First-principles data

We ran r2SCAN+U+rVV10 on CrO(PO4) (P4/n) and found that its maximum atomic magnetic moment μ_max is 0.83 μ_B, its saturation magnetisation μ_0M_s is 0.15 T and its ferromagnetic stabilization energy relative to the lowest competing magnetic order is 1 meV per magnetic atom. When CaTiO3 (orthorhombic perovskite, Pnma) is measured, the density is 4.03 g/cm³ (from X-ray cell). When cubic CaTiO3 (Pm-3m) is calculated with r²SCAN, the volumetric mass density is 3.95 g cm⁻³, the energy relative to the most stable decomposition products is 66 meV atom⁻¹ and the E_coh is 6.43 eV per atom. We ran diffusion Monte Carlo on cohesion (with LDA's fixed nodes, against r2SCAN) on LiBeP (P4/nmm) and found that its DMC correction to E_coh is -0.16 eV per atom. When Zr2S3(131) (No. 12) is calculated with r²SCAN, the E_vac − EF is 3.79 eV. When Hg3K2F8 (No. 12) is calculated with HSE06, the calculated minimum direct band gap is 3.85 eV. We ran r²SCAN on CoHf2As (No. 11) and found that its maximum atomic magnetic moment μ_max is 0.78 μ_B, its saturation magnetisation μ_0M_s is 0.00 T, its absolute spin polarisation at the Fermi level is 0.00 % and its ferromagnetic stabilization energy relative to the lowest competing magnetic order is -10 meV per magnetic atom. When CrW3B3 (No. 63) is calculated with r²SCAN, the shear elastic modulus is 199 GPa and the E is 501 GPa. When Ga2MgGeN4 (No. 31) (light: 520, lifetime: 1, gap: HSE06, bands: semilocal) is calculated with HSE06, with r2SCAN's spin-orbit correction, the calculated band gap Eg in the photovoltaic cell is 3.67 eV. When hexagonal K3Sb is calculated with diffusion Monte Carlo on cohesion (with LDA's fixed nodes), the cohesive energy E_coh from diffusion quantum Monte Carlo is 1.84 eV per atom. We ran AFQMC on cohesion (with the RPA's size correction) on ScAgBa2O4 (No. 123) and found that its E_coh (AFQMC) is 5.372 eV per atom and its proportion of the cohesion energy arising from correlation effects is 38 %. We ran r²SCAN on In2RhCa (No. 62) and found that its bulk modulus is 73 GPa. We ran r²SCAN on Nb2Ni3Ge (P63/mmc) and found that its maximum atomic magnetic moment μ_max is 0.59 μ_B, its saturation magnetisation μ_0M_s is 0.45 T, its absolute spin polarisation at the Fermi level is 9 % and its ferromagnetic stabilization energy relative to the lowest competing magnetic order is 32 meV per magnetic atom. We ran r²SCAN on TlAu5(20-21) (No. 191) and found that its surface energy per unit area is 0.69 J/m². When Mn4ZrSi2 (No. 136) is calculated with r²SCAN, the calculated E_gap is 0.00 eV. We ran r²SCAN on LiCaSb (Pnma) and found that its shear elastic modulus is 29 GPa and its E is 70 GPa. When RuMn2Ba3O9 (No. 12) is calculated with r2SCAN+U, the volumetric mass density is 6.26 g cm⁻³ and the energy relative to the most stable decomposition products is 19 meV atom⁻¹. When LiNbO3-type ULiO3 is calculated with r²SCAN, the bulk modulus is 93 GPa. We ran r2SCAN+rVV10 on wurtzite LiBr (No. 186) and found that its net magnetization is 0.00 μ_B/atom. We ran r2SCAN+rVV10 on BiMg2N(011) (No. 74) and found that its surface energy per unit area is 0.76 J/m². When Al2Zn3Se6 (No. 146) is calculated with r²SCAN, the net magnetization is 0.00 μ_B/atom. When monoclinic V2O3 (start: r²SCAN) is calculated with DFT (r2SCAN), the energy gap Eg of the r²SCAN calculation used as input to G₀W₀ is 0.09 eV. We ran HSE06 on SrLiAs (No. 62) and found that its E (HSE06) is 70 GPa, its shear elastic modulus is 29 GPa, its B (HSE06) is 41 GPa and its ν_poly is 0.215. When YCuI (P-3m1) is calculated with r2SCAN+rVV10, the volumetric mass density is 5.63 g cm⁻³, the energy relative to the most stable decomposition products is -15 meV atom⁻¹, the E_coh is 4.19 eV per atom and the D(EF) is 0.56 per eV per atom. We ran the RPA on the volume (on r2SCAN's orbitals) on KSbO2 (C2/c) and found that its V_RPA is 18.38 A^3/atom. We ran r2SCAN+rVV10 on Zn2Na4K2O5 (No. 136) and found that its E_f is -1.48 eV per atom. We ran r²SCAN on Ta2Hf2C3 (No. 12) and found that its bulk modulus is 231 GPa. We ran r²SCAN on SnMgBi2O6 (No. 146) and found that its net magnetization is 0.00 μ_B/atom. We ran r²SCAN on O3-ScNaO2 and found that its shear elastic modulus is 80 GPa and its E is 194 GPa. When Ni4Cu3TmO12 (No. 204) is calculated with r²SCAN, the bulk modulus is 231 GPa. When BiRaO2Cl (No. 63) is calculated with r2SCAN+rVV10, the net magnetization is 0.00 μ_B/atom. Experimentally, ReNaO4 (I41/a) has a density of 5.39 g/cm³ (298 K). We ran r²SCAN on scheelite-type ReNaO4 and found that its volumetric mass density is 5.49 g cm⁻³, its energy relative to the most stable decomposition products is -191 meV atom⁻¹ and its E_coh is 5.31 eV per atom. Experiment gives V3Ge (A15, Pm-3n) a bulk modulus of 176.7 GPa (4 K, adiabatic). When A15 V3Ge (Pm-3n) (no spin) is calculated with r²SCAN, the bulk modulus is 198 GPa.